DFT results

formula	symmetry	system	method	remark	result
monoclinic Hf2Ti3NbN6	C2/m, No. 12	-	r²SCAN	-	bulk modulus B 284 GPa
tetragonal Fe2Rh(1 0 2) surface	I4/mmm, No. 139	-	r²SCAN	-	electron work function 4.39 eV
Li5Sr2Mg2O2F9	P4mm	-	r²SCAN	-	bulk modulus B 85 GPa
tetragonal CuZnSe2	I-42d, No. 122	-	r²SCAN	-	reflectivity difference ΔR between polarisations at λ = 633 nm 4 points; mean interband contribution to Im ε between 800 and 2500 nm 12.0; volume-normalized absorption cross-section of a small spherical particle in water, averaged over λ = 700–1350 nm 35.1 μm² per μm³; volume-normalized absorption cross-section of a small spherical particle in water, averaged over λ = 400–700 nm 9.4 μm² per μm³
trigonal Hf2Zr3N4	P-3m1, No. 164	-	r²SCAN	-	second-highest principal plasma energy divided by the highest 1; solar absorption efficiency of a flat surface 36 %; daylight transmittance at a film thickness of 10 nm 44 %; plasmonic FOM (−Re ε/Im ε) at 633 nm 0.82; reflectance at 633 nm 62 %; reflectivity difference ΔR between polarisations at λ = 633 nm 12 points
Ga16W2O24Se3S	Pm	-	HSE06+D3	-	average volume per atom 11.6 Å3/atom
PdF2-type CoF2	-	temperature: 300	Boltzmann equation in r²SCAN	without scattering by spins	lattice thermal conductivity (κxx + κyy + κzz)/3 at room temperature in r2SCAN 5.39 W/(m·K); smallest principal value of the lattice thermal conductivity tensor at room temperature from the Boltzmann transport equation with r²SCAN 5.39 W/(m·K); κL,max/κL,min at room temperature (r2SCAN, BTE) 1.00
rhombohedral Sr2BeAl(0001) surface	R3m, No. 160	-	LDA	-	γ_surf 0.28 J/m^2